Computed values

| crystal | symmetry | case | method | remark | result |
|---|---|---|---|---|---|
| Al2Si2SO5 | Cm, monoclinic | - | r2SCAN | - | mean atomic volume 11.8 Å³/atom |
| intermetallic ScZn3 | P63/mmc, hexagonal | - | r2SCAN | - | calculated band gap 0.00 eV |
| ordered Ba0.5Sr0.5TaNO2 | I4mm, tetragonal | - | r2SCAN | - | mean atomic volume 13.9 Å³/atom |
| Ni3Ag3O4 (nickel silver oxide) | R-3m, rhombohedral | - | r2SCAN | - | density of states within about 0.2 eV of the Fermi energy 0.590 states/eV per atom; spin polarization near the Fermi level -65.40 %; maximum local spin moment 1.157 μ_B |
| Mo4ZnGeC2 | P-6m2, hexagonal | - | r2SCAN | - | phonon-limited basal-plane resistivity at 300 K 26.54 μΩ·cm; ρc (phonon-limited, 300 K) 259.2 μΩ·cm; λep 0.720; electron MFP at 300 K 3.326 nm |
| Zn4Pt2GaSi | P-6m2 | - | HISS | - | mean atomic volume 15.3 Å³/atom |
| RbNaBr2 | R-3m | - | PBEsol | - | reciprocal of the direction-averaged inverse hole effective mass 1.191 mₑ; polycrystalline shear modulus in the Voigt-Reuss-Hill approximation 8.52 GPa; E_Hill 21.91 GPa; elastic constant C11 25.65 GPa; elastic constant C12 10.72 GPa |
| Sn2BiSbTe5 | R3m, rhombohedral | - | rVV10 | without LO-TO splitting | highest phonon wavenumber at q = 0 (without LO–TO splitting) 148 1/cm |
| Sr2Au3Ge (strontium gold germanide) | R-3m, rhombohedral | (0001) biaxial strain, ε = +0.75% | HISS | - | softest optical mode frequency at q = 0 (negative if unstable) 30.77 1/cm |
| SrReF6 (strontium rhenium fluoride) | R-3, rhombohedral | - | optB88-vdW | - | calculated band gap 1.56 eV |
| CaPdRuGe2 (calcium palladium ruthenium germanide) | I-4m2, tetragonal | - | PBEsol | without LO-TO splitting | highest phonon wavenumber at q = 0 (without LO–TO splitting) 262 1/cm |
| Hf4ZnO2S | P-6m2 | - | HISS | - | calculated band gap 0.00 eV |